Computed values

crystal  space group  case  method  remark  result
IrBa₃O₆  C2/m, monoclinic  -  GGA-PBEsol  -  volume 16 Å³ per atom
HgAg₂GeSSe₃(010) surface  Cm, monoclinic  12.4 Å film  HSE06 hybrid DFT  -  electron affinity 4.8 eV
MgV6P4  P-6m2  -  r2SCAN meta-GGA  -  density of states within about 0.4 eV of the Fermi level 0.793 states/eV per atom
CrPO₅  -  N atom occupying a P lattice site (N_{P}) in a sheet, 1 in 4  r2SCAN+rVV10  -  electron affinity 5.7 eV
Al₆Rh₂CoRu₃  Cmmm, orthorhombic  neutral Ru vacancy (V_{Ru}) (site 2 of 2), 36-atom cell, from the pure elements  r2SCAN+rVV10  doubtful: it includes the strain energy of another functional's geometry  formation energy 2.2 eV
MgEr2  I4/mmm  -  r2SCAN meta-GGA  doubtful  formation energy -0.3 eV per atom
Zr₃Hf₃C₂N₄  P3m1, trigonal  -  HSE06 hybrid DFT  -  density of states within about 0.4 eV of the Fermi level 0.218 states/eV per atom
strontium hydride iodide (SrHI)  P4/nmm, tetragonal  atomically thin sheet, 2 layers  rVV10  -  ionization energy 6.4 eV
PtRh₈  -  slab cut parallel to the (110) plane, about 11 Å thick ({100} on the underlying cubic axes), with Au for the outermost Rh  r2SCAN meta-GGA  -  work function 5.3 eV
CuLa₃(110) surface  P4/mmm, tetragonal  12.8 Å film  HSE06 hybrid DFT  -  work function 2.7 eV
Zn₂BeMgO₄(100) surface  I4̄2m, tetragonal  8.8 Å film  GGA-PBEsol  -  electron affinity 5.4 eV
χ-Co₃W  -  Nb atom occupying a W lattice site (Nb_{W}), 1 in 6  vdW-DF-cx  -  density of states within about 0.4 eV of the Fermi level 0.893 states/eV per atom; spin polarisation near the Fermi level -4.27 %; net spin moment of the cell 3.755 μB; largest spin moment on one atom 0.257 μB
Ga₂AlInP₃As  Pm, monoclinic  -  PET-OMat-S (machine-learned potential)  -  shear modulus (Hill average) 39.96 GPa; Young's modulus (Hill average) 100.3 GPa; energy of mixing from InGa3P3As and InAl3P3As in the Pm structure -1.739 meV/atom; Poisson's ratio (Hill average) 0.255; Vickers hardness (empirical estimate) 6.034 GPa; longitudinal speed of sound in a polycrystal 5.463 km/s
In₂Ti  Cmmm, orthorhombic  -  GGA-PBEsol  -  bulk modulus 91 GPa
CdLiPSe₄  I4̄, tetragonal  -  r2SCAN meta-GGA  -  electron effective mass 1.16 electron masses
EuBrI  Pnma, orthorhombic  -  HSE06 hybrid DFT  -  theoretical widest gap near the Fermi level 2.707 eV; theoretical gap between filled and empty levels 2.707 eV; largest spin moment on one atom 6.737 μB
RhLa₂Se(112̄0) surface  R3̄m, rhombohedral  4.1 Å film  r2SCAN meta-GGA  -  surface energy 0.8 J/m²
AlPt₂  Pnma, orthorhombic  -  TM  -  density of states within about 0.4 eV of the Fermi level 0.368 states/eV per atom
Al₃NbTi₂  Cmmm, orthorhombic  neutral Ti vacancy (V_{Ti}), 36-atom cell, from the pure elements  GGA-PBEsol  -  formation energy 2.3 eV
AgK₂Fr₃SbP  R3m, rhombohedral  -  r2SCAN meta-GGA  -  elastic Debye temperature 116.7 K
OsO₂Cl₂  -  neutral Cl antisite on the Os site (Cl_{Os}) in a sheet, 20-atom cell  GGA-PBEsol  doubtful  density of states within about 0.4 eV of the Fermi level 0.503 states/eV per atom
Al₆FeGe₂  P6̄2m, hexagonal  -  PET-OMat-S (machine-learned potential)  -  elastic constant C44 18.55 GPa; Poisson's ratio (Hill average) 0.375; longitudinal speed of sound in a polycrystal 5.102 km/s; transverse speed of sound in a polycrystal 2.280 km/s; elastic Debye temperature 302.9 K
WSSe  Pmma, orthorhombic  neutral W vacancy (V_{W}) (next to 4 S and 2 Se), 24-atom cell, from the pure elements  r2SCAN+D3(BJ)  -  formation energy 5.9 eV
ZnPd₂Pt₉  P4/mmm, tetragonal  neutral Zn vacancy (V_{Zn}), 48-atom cell  r2SCAN meta-GGA  -  mean outward shift of the defect site's first shell of neighbours -0.038 Å; largest shift of a host atom 0.042 Å